Calculated properties

Hf2MoPtSi2 (Pmc21) | r2SCAN meta-GGA | formation energy -0.9 eV/atom
Fe₂Co₃Pd₃ intermetallic (P3m1), (112̄0) face, film thickness 6.6 Å | EAM (force field) | surface energy 1.8 J/m2